Calculated properties

Crystal; Symmetry; System; Method; Remark; Result
AlGa5P6; Cm, no. 8; +2% (100) biaxial strain; HSE06@PBE; -; computed smallest direct gap 2.150 eV
WPtS4; P2/m, no. 10; -; optB88-vdW; -; density of states within about 0.2 eV of the Fermi level 0.469 states/eV per atom
In3P2As; Imm2, no. 44; -; GGA-PBE; -; energy of formation -0.25 eV per atom
Be3ZnO3Se; Pm, no. 6; -; GGA-PBEsol; -; "shortest distance from Se to its first shell of neighbours 2.165 Å; longest distance from Se to its first shell of neighbours 2.716 Å"
AlSb; Pmmn, no. 59; -1.6% (100) biaxial strain; r2SCAN meta-GGA; -; "density of states within about 0.2 eV of the Fermi level 0.485 states/eV per atom; mean Fermi velocity 7.108 10⁵ m/s; energy relative to the unstrained cell 2.670 meV/atom; mean in-plane stress, positive in tension -1.541 GPa"
Sn3CO8; C2, no. 5; -; GGA-PBEsol; without LO-TO splitting; top optical phonon 1165 cm⁻¹
ordered In0.5Ga0.5Se; P-6m2, no. 187; -; GW (G0W0@PBE); -; computed smallest direct gap 1.221 eV
HfZrCN; R3m; -; GGA-PBE; -; volume 12.4 Å³ per atom
1T-Li2MnO2; -; uniaxial strain ∥ [0001]: +1.5%; SCAN; -; net moment 1.00 μB per atom
AuIn8Sb; C222; on the lattice of AuSn8Sb; r2SCAN meta-GGA; -; "mean distance to the nearest neighbour 2.920 Å; mean distance from the In site to its 6 nearest neighbours 3.130 Å"
Cr2Tl; I4/mmm, no. 139; -; GGA-PBEsol; -; lowest optical phonon at the zone centre (negative if imaginary) 125.5 cm⁻¹
ordered Hf0.25Zr0.75Se2; Pmmm, no. 47; -; r2SCAN meta-GGA; -; "density 6.362 g/cm³; mean distance to the nearest neighbour 2.795 Å; lattice constant a 4.867 Å; lattice constant b 6.594 Å; lattice constant c 8.816 Å; mean distance from the Se site to its 4 nearest neighbours 2.848 Å"